DFT results

compound  space group  case  method  remark  result
an isolated pair of neutral Sr and Zr atoms  -  lowest electronic state found, relative to the separate atoms  scalar-relativistic LDA  not checked against measurements  interaction energy at a separation of 0.7 Å 748.3 eV; interaction energy at a separation of 0.8 Å 473.2 eV; interaction energy at a separation of 0.9 Å 306.3 eV; interaction energy at a separation of 1 Å 200.2 eV; interaction energy at a separation of 1.1 Å 132.2 eV; interaction energy at a separation of 1.2 Å 87.97 eV
amorphous mixed oxide of indium, gallium and zinc in the atomic proportions 5:1:3  -  O atom (bonded to 3 In and 1 Zn at 2.01 to 2.25 Å), defect-free, quenched sample 1  DFT-r2SCAN  such values missed their lab check; a learned potential made the glass; the sign means little, as η is near 1  C_Q(¹⁷O) 1.84 MHz; η$_Q$ 0.90
H$_2$O on the Al-terminated (110) surface of Al$_3$Ta  -  -  r2SCAN+rVV10//rev-vdW-DF2  the same calculation in rev-vdW-DF2 missed its lab check  binding energy to the surface (negative if bound) -0.64 eV
CaTiO$_3$ (perovskite, 8 f.u. cell, 4 La in place of Ca, 4 Al in place of Ti)  -  one quasi-random cell, stress-free, space group P1, pseudocubic axes a ≤ b ≤ c  DFT (LDA)  not checked against measurements; the perovskite cell's tilts and polarity may come from its cation order  ⟨B–X–B⟩ angle (B = octahedral cation, X = bridging anion) 161.3 °; maximum deviation of the cell angles from 90° 0.2 °
α-PbO2-type TiO2 with 1 La for Ti and 1 F for O in 16 formula units  -  lowest arrangement found, stress-free, space group P1  r2SCAN+rVV10  not checked against measurements; the α-PbO2-type cell is partly reconstructed; the α-PbO2-type cell's phonons weren't tested  average Ti bond length 1.937 Å; effective coordination number of Ti 5.4; average La bond length 2.341 Å; effective coordination number of La 6.3
a free-standing (-101) film of 8 cation layers cut from monoclinic (P21/c) HfO2  -  with 3 HF taken up on each face per 35 Å² cell  r2SCAN+rVV10  not checked against measurements  bond length averaged over cation layer 1 as counted from each of the two surfaces 2.098 Å; bond length averaged over cation layer 2 as counted from each of the two surfaces 2.129 Å; bond length averaged over cation layer 3 as counted from each of the two surfaces 2.125 Å; bond length averaged over cation layer 4 as counted from each of the two surfaces 2.125 Å
amorphous mixed oxide of indium, gallium and zinc in the atomic proportions 1:1:4  -  O atom (bonded to 1 In and 3 Zn; 2.79 Å from the defect) at an O vacancy holding one H (charge -1; as H on metal; the missing O was bonded to 1 In, 1 Ga and 1 Zn; nearest metals Ga at 2.0 Å, In at 2.1 Å, Zn at 2.4 Å, In at 3.2 Å and Zn at 3.5 Å)  DFT-r2SCAN  not checked against measurements; a learned potential made the glass; it may ionize in a larger cell; metals trap two of the electrons, and in HSE06 such forms are almost never as stable as charge +1; without the cell's charged background, about 0.2 eV higher per unit of positive charge; with the core hole its sign may differ  initial-state O 1s core-level shift (CLS) from the mean O binding energy in the defect-free film 0.18 eV; initial-state chemical shift of the O 1s XPS binding energy from the same atom's defect-free value -0.06 eV
cubic copper (Cu)  Fm$\bar{3}$m  Cl_Cu at the (111) extrinsic stacking fault  DFT-r2SCAN  this method missed its lab check  change in fault energy per 1% of sites, estimated for a dilute random solid solution -11.8 mJ/m²
amorphous InGaZnO$_4$ (a-InGaZnO$_4$)  -  O atom (bonded to 3 In and 1 Ga; 3.80 Å from the defect) at an O vacancy (charge 0; the missing O was bonded to 1 In, 1 Ga and 1 Zn; nearest metals Ga at 1.8 Å, In at 2.1 Å, Zn at 2.4 Å, Ga at 2.8 Å and Ga at 3.2 Å)  DFT-r2SCAN  not checked against measurements; a learned potential made the glass; it may ionize in a larger cell; with the core hole its sign may differ  initial-state O 1s core-level shift (CLS) from the mean O binding energy in the defect-free film 0.19 eV; initial-state chemical shift of the O 1s XPS binding energy from the same atom's defect-free value -0.06 eV
pseudomorphic Os on Ir(111)  -  -  RPBE  the same calculation in r2SCAN+rVV10 missed its lab check on wetting  per-atom energy of deposited monolayer 1 relative to the unstrained bulk metal (negative if the film wets the substrate) 0.38 eV; ΔE$_f$ (ML 2) per atom vs. unstrained bulk metal -0.13 eV; ΔE$_f$ (ML 3) per atom vs. unstrained bulk metal -0.01 eV; energy per unit area to cover the bare substrate with one monolayer taken from the bulk metal 0.94 J/m²; E$_b$ per atom at 1 ML vs. free atoms (positive = bound) 7.21 eV; subsurface burial energy of the first monolayer, per atom (negative if burial is favored) -0.39 eV
amorphous Al$_2$O$_3$ with an amorphous HfO$_2$ overlayer  -  Al atom (bonded to 4 O at 1.73 to 1.85 Å; 2.0 Å from the defect's centre; 1.4 Å into the amorphous Al2O3 from the interface) at an O vacancy (charge +2; 0.5 Å into the amorphous Al2O3 from the interface) in a stack  r2SCAN ΔSCF on HSE06 geometries  atoms' shifts narrowly missed their lab check; one small model of the interface; includes a wider rearrangement of the stack; the frozen core made Al's shifts 12% off in test molecules  Al 2p BE shift (reference: mean peak position inside the amorphous Al$_2$O$_3$, defect absent) 0.81 eV
amorphous TiO$_2$ with 4.1 OH/nm²  -  reaction O-H* + Hf(OtBu)4 → O-Hf(OtBu)3* + tBuOH (Hf(OtBu)4 = tetrakis(tert-butoxo)hafnium), 1.46 nm² cell  rev-vdW-DF2//r2SCAN+rVV10  not checked against measurements; one patch of a glass that a learned potential made; the path is probably at a poor site  reaction energy to the adsorbed products, relative to the separated reactants -1.69 eV; reaction energy between isolated reactants and isolated products -0.96 eV; net reaction energy with reactants and products at infinite separation and the surface annealed -1.06 eV; energy required to desorb the gaseous product 0.73 eV
monoclinic (P21/c) Hf0.5Zr0.5O2 with S on 3.12% of the anion sites  -  stress-free, one quasi-random Hf16Zr16O62S2 cell  DFT-PBEsol  not checked against measurements  shortest lattice parameter of the pseudocubic cell 5.125 Å; intermediate pseudocubic lattice constant 5.236 Å; length of the longest pseudocubic cell edge 5.252 Å
Rh/Rh(111), single adatom at an A-type step with alternating Rh and Ru edge atoms  -  -  DFT-PBEsol  the added element's arrangement is assumed  shortest distance to an Rh atom at the bottom of the step 2.50 Å; QTAIM charge at the foot of the step -0.04 e; unsigned Hirshfeld atomic spin moment at the foot of the step 0.00 Bohr magnetons
heavily doped SiGe (F-43m) with 0.926% substitution of Si by N ([N] = 2.2×10²⁰ cm⁻³)  -  ordered alloy, periodic array of neutral dopants, at the undoped r2SCAN lattice, no spin-orbit coupling  TASK on r2SCAN geometries  not checked against measurements  calculated host bandgap before doping 1.106 eV
O vacancy near the interface of monoclinic-phase HfO$_2$(001) on an amorphous SiO$_2$ layer  -  2.5 Å into the monoclinic HfO2 from interface 1, total charge 0, reaction: among the atoms of the O vacancy + H2, a step that breaks Hf-H and forms Hf-H and Hf-H  r2SCAN+rVV10  one path at one site in one model; the path dips below its end; the products have a lower arrangement; not checked against measurements  energy of the final state with respect to the neutral site plus free H$_2$ -0.86 eV
Mg substituting for Al at the Σ5 (210)[001] symmetric tilt grain boundary in L1_2-Al$_3$Sc  -  substituting for Al 3.9 Å from the boundary plane, one solute atom per 1.12 nm²  DFT-r2SCAN  not checked against measurements  E$_{seg}$ relative to a substitutional site in bulk Al$_3$Sc (negative if bound) -0.02 eV
wurtzite gallium(III) nitride  P6$_3$mc  lithium–vacancy complex (LiGa–VN), net spin 0 μB at charge +1 and 1 μB at charge 0  DD-r2SCAN  one charge is never the lowest (negative U)  (+/0) donor level above the valence band 1.59 eV; (+/0) donor level below the conduction band 2.10 eV
the aqueous oxidation of the Ge-Si bond of Ge(SiH3)3-SiH3 (a cluster model of SiGe) by HO2⁻  -  3 further explicit waters, etchant at 1 mol/L, multistep oxidation  LC-ωPBE-D3(BJ)/SMD//B3LYP-D4  this method missed its lab check; the change with temperature is unreliable; the vibrations don't confirm a saddle; a lower path may exist; ωB97M-V's barriers for Ge and SiGe are far above those from measured etch rates  log10 of the Eyring rate constant per bond (s⁻¹) at 80 °C and 1 M etchant 1.4
Cu$_2$O(100) with bridging OH at an areal density of 5.6/nm², standing in for copper's native oxide  -  dicarbonyl(cyclopentadienyl)cobalt adsorbed, 1.43 nm² cell  rev-vdW-DF2//r2SCAN+rVV10  not checked against measurements  molecular adsorption energy (negative if bound) -0.66 eV
CH$_2$ on a Si(100)-(2×1) slab whose dimer atoms each carry one H  -  coverage 0.85 per nm², intact  rev-vdW-DF2//r2SCAN+rVV10  not checked against measurements; at best metastable, as a reacted form is lower in r2SCAN+rVV10; a bond of the surface opens  ΔE$_{ads}$ (negative means binding) -1.87 eV
wurtzite AlN co-doped with Zn (8.33% of cation sites) and Ti (8.33% of cation sites)  -  (0001) film at -2% biaxial strain, one quasi-random Al40Zn4Ti4N48 cell  r2SCAN+rVV10  not checked against measurements  a lattice parameter 3.075 Å; unit-cell dimension along the c axis 5.055 Å
wurtzite Al0.67Sc0.33N with Hf on 6.25% of the cation sites and compensating vacancies on 2.08% of the cation sites  -  stress-free, one quasi-random Al28Sc16Hf3N48 cell  r2SCAN+rVV10  this method missed its lab check  thickness-mode electromechanical coupling coefficient kt² 23.3 %
zinc-blende GeSi  F-43m  Mg on Si's site, ordered model, charge -2, no free-carrier scattering, 1e20 defects/cm³  HSE06 (partly with r2SCAN force constants) + T-matrix and Boltzmann transport  the same calculation in r2SCAN missed its lab check on dopants that give free carriers; the change in the bonds probably reaches beyond the atoms calculated; the real, disordered material conducts heat much less well  average rate of phonon scattering by defects at 0.5 THz from bond-stiffness changes alone 0.028 ns⁻¹; average rate of phonon scattering by defects at 1 THz from bond-stiffness changes alone 0.51 ns⁻¹; average rate of phonon scattering by defects at 1.5 THz from bond-stiffness changes alone 3.6 ns⁻¹; average rate of phonon scattering by defects at 2 THz from bond-stiffness changes alone 37 ns⁻¹; average rate of phonon scattering by defects at 3 THz from bond-stiffness changes alone 130 ns⁻¹; average rate of phonon scattering by defects at 4 THz from bond-stiffness changes alone 75 ns⁻¹